Rb₂Bi(IO₃)₅ in Aem2 / DFT (r2SCAN) / average Bader volume per Rb atom: 26.3 Å^3 / average Bader volume per Bi atom: 16.9 Å^3 / average Bader volume per I atom: 16.7 Å^3 / average Bader volume per O atom: 16.6 Å^3
Ca₂Ir₄PtB₄ in Fmmm / DFT (r2SCAN) / average Bader volume per Ca atom: 12.6 Å^3 / average Bader volume per Ir atom: 18.9 Å^3 / average Bader volume per Pt atom: 20.7 Å^3 / average Bader volume per B atom: 8.0 Å^3
La₄GeTe₂Se in P2/m / r2SCAN+rVV10 / average Bader volume per La atom: 24.3 Å^3 / average Bader volume per Ge atom: 36.9 Å^3 / average Bader volume per Te atom: 42.5 Å^3 / average Bader volume per Se atom: 34.2 Å^3
BaSiP2 in C2/c / r2SCAN+rVV10 / average Bader volume per Ba atom: 26.7 Å^3 / average Bader volume per Si atom: 8.8 Å^3 / average Bader volume per P atom: 31.3 Å^3
LiInAs in P3̄m1 / DFT (r2SCAN) / average Bader volume per Li atom: 3.8 Å^3 / average Bader volume per In atom: 26.8 Å^3 / average Bader volume per As atom: 38.0 Å^3
MgNi₃B in Pm3̄m / DFT (r2SCAN) / average Bader volume per Mg atom: 5.5 Å^3 / average Bader volume per Ni atom: 14.3 Å^3 / average Bader volume per B atom: 7.5 Å^3
TiRh3 in P63/mmc / DFT (r2SCAN) / average Bader volume per Ti atom: 8.9 Å^3 / average Bader volume per Rh atom: 15.7 Å^3
C₁₁H₁₄O₃S₂ in P2₁ / r2SCAN+rVV10 / average Bader volume per C atom: 10.2 Å^3 / average Bader volume per H atom: 6.4 Å^3 / average Bader volume per O atom: 18.7 Å^3 / average Bader volume per S atom: 16.5 Å^3
Pt6Ga2B in Fm-3m / DFT (r2SCAN) / average Bader volume per Pt atom: 17.2 Å^3 / average Bader volume per Ga atom: 11.6 Å^3 / average Bader volume per B atom: 4.5 Å^3
TcRh6Sn in P4/mmm / DFT (r2SCAN) / average Bader volume per Tc atom: 13.0 Å^3 / average Bader volume per Rh atom: 14.7 Å^3 / average Bader volume per Sn atom: 14.3 Å^3
C₁₁H₁₃NO₃ in P1̄ / r2SCAN+rVV10 / average Bader volume per C atom: 9.0 Å^3 / average Bader volume per H atom: 5.7 Å^3 / average Bader volume per O atom: 17.2 Å^3 / average Bader volume per N atom: 14.1 Å^3
Cs₄NdAc₃S₈ in R3̄m / r2SCAN+rVV10 / average Bader volume per Cs atom: 38.6 Å^3 / average Bader volume per Nd atom: 20.1 Å^3 / average Bader volume per Ac atom: 25.3 Å^3 / average Bader volume per S atom: 36.1 Å^3
La2RhPt3Zn4 in P-4m2 / DFT (r2SCAN) / average Bader volume per La atom: 21.2 Å^3 / average Bader volume per Rh atom: 19.6 Å^3 / average Bader volume per Pt atom: 24.9 Å^3 / average Bader volume per Zn atom: 13.5 Å^3
KLiSeO₃·2H₂O in P1 / DFT (r2SCAN) / average Bader volume per K atom: 21.4 Å^3 / average Bader volume per Li atom: 3.0 Å^3 / average Bader volume per H atom: 1.7 Å^3 / average Bader volume per Se atom: 18.2 Å^3 / average Bader volume per O atom: 18.6 Å^3
K₄(O₂)₆Br in Im3̄ / DFT (r2SCAN) / average Bader volume per K atom: 20.8 Å^3 / average Bader volume per Br atom: 47.0 Å^3 / average Bader volume per O atom: 13.8 Å^3
CaAg2Ga6 in Immm / DFT (r2SCAN) / average Bader volume per Ca atom: 15.4 Å^3 / average Bader volume per Ag atom: 19.5 Å^3 / average Bader volume per Ga atom: 20.8 Å^3